Calculated properties

r2SCAN meta-GGA gives FeAu7 (Fm-3m) a cell volume per atom of 17.1 Å³ per atom.

r2SCAN meta-GGA gives CdPb$_{2}$S$_{4}$Sn (I4/mmm) a cell volume per atom of 24.7 Å³ per atom.

r2SCAN meta-GGA gives Au$_{2}$PtSc$_{3}$ (P4/mmm) a cell volume per atom of 18.8 Å³ per atom.

HSE06 hybrid DFT predicts that Cl$_{6}$Cs$_{2}$LiSb (Fm$\bar{3}$m) has a bulk modulus B$_{0}$ of 20 GPa.

r2SCAN meta-GGA gives the W-Re-Mo-Sn compound W₄ReMo₃Sn₄ (Amm2) (+1.5% (100) biaxial strain) a lattice parameter along the a axis of 4.456 Å, a cell parameter along the b axis of 4.566 Å, a lattice constant c of 22.32 Å, a volumetric mass density of 12.31 g cm⁻³, a mean nearest-neighbour distance of 2.738 Å and a minimum first-shell distance around Re of 2.647 Å.

rSCAN predicts that a sheet of BiSb$_{3}$SeTe$_{5}$ (in-plane uniaxial ε = +4%, ⊥ shortest lattice translation) (remark: doubtful) has an ionization energy of 5.25 eV.

HSE06 hybrid DFT gives In$_{5}$Te$_{6}$ (C2/m) (biaxial ε$_{∥}$ = -1.5%, (010) plane) a cell volume per atom of 30.3 Å³ per atom.

vdW-DF2 predicts that Ti5CrN6 (C2/m) (remark: not the ground state) has a magnetization M of 0.17 μB per atom.

r2SCAN-L predicts that C$_{6}$H$_{6}$IAs (P2$_{1}$/m) has an electron effective mass of 1.55 m₀.

r2SCAN meta-GGA predicts that Si$_{2}$VZr$_{2}$ (P4/mbm) has a cell volume per atom of 16.9 Å³ per atom.

PET-OMat-S (machine-learned potential) gives AgAuNi$_{6}$ (P4/mmm) an elastic constant C$_{44}$ of 96.09 GPa, a Poisson's ratio from the Hill-averaged bulk and shear moduli of 0.330, a polycrystalline longitudinal elastic wave velocity v$_{l}$ of 4.940 km/s, a v$_{t}$ (polycrystal) of 2.489 km/s and a θ$_{D}$ from elastic constants of 358.3 K.

DFT (PBEsol) gives Fe$_{6}$MnNi$_{7}$ (P4/mmm) a lattice parameter along the a axis of 2.455 Å, a lattice constant c of 24.84 Å, a volumetric mass density of 8.885 g cm⁻³ and a mean nearest-neighbour distance of 2.455 Å.

DFT (PBEsol) gives C$_{2}$CrN$_{3}$Ti$_{4}$ (I4mm) (remark: not the ground state) a lattice parameter along the a axis of 2.963 Å, a lattice constant c of 20.99 Å, a volumetric mass density of 5.577 g cm⁻³ and a mean nearest-neighbour distance of 2.068 Å.

HSE06 hybrid DFT predicts that a sheet of cadmium bromide (CdBr$_{2}$) has an ionization energy of 8.00 eV.

PET-OMat-S (machine-learned potential) predicts that C$_{8}$Si$_{5}$Ta$_{3}$ (P3m1) has an E$_{form}$ of 0.01 eV atom⁻¹.

r2SCAN meta-GGA predicts that HfMo$_{2}$N$_{5}$Ti$_{2}$ (R3m) has a computed band-gap energy of 0.00 eV.